DFT results

Ge₂PtZr₂ (space group P4/mbm), (100) face, film thickness 13.1 Å | HISS | N(E) within ~0.2 eV of EF: 0.348 states/eV per atom
V₃W (space group Cmcm) | PBEsol | N(E) within ~0.2 eV of EF: 1.294 states/eV per atom
Mg8Au3Sn2 (space group Cmmm), (010) surface, 13.7 Å film | r²SCAN | N(E) within ~0.2 eV of EF: 0.477 states/eV per atom
Ru₆Sc₅Zr (space group Immm), (001) face, film thickness 6.7 Å | r²SCAN | N(E) within ~0.2 eV of EF: 1.034 states/eV per atom
Ta2Ru (space group P4/mmm), (110) surface, 9.0 Å film | AM05 | N(E) within ~0.2 eV of EF: 0.936 states/eV per atom
AlRu₄Ta₂Ti (space group R-3m), (11-20) face, film thickness 8.7 Å | r2SCAN+SOC | N(E) within ~0.2 eV of EF: 0.545 states/eV per atom
GeMgTa, (001)-oriented slab, thickness ≈ 14 Å, indices referred to the ordered cell, Cd substituted for the outermost Mg | SOGGA | N(E) within ~0.2 eV of EF: 0.590 states/eV per atom
Mn₂O₆Zn (space group P-31m), (10-10) face, film thickness 12.4 Å | PBEsol | N(E) within ~0.2 eV of EF: 0.302 states/eV per atom | spin polarisation near the Fermi level: 99.99 % | largest on-site spin moment: 2.199 Bohr magnetons
AlCu₃ (space group P6₃/mmc) | MGGAC | N(E) within ~0.2 eV of EF: 0.297 states/eV per atom
Au3Sn3Bi (space group R-3), (0001) surface, 12.1 Å film | TM | N(E) within ~0.2 eV of EF: 0.555 states/eV per atom
Al₂Pd₃Zn₂ (space group R-3m) | r2SCAN-L | N(E) within ~0.2 eV of EF: 0.260 states/eV per atom
Pd8Si2P (space group C2/m), (110) surface, 7.7 Å film | HSEsol | N(E) within ~0.2 eV of EF: 0.267 states/eV per atom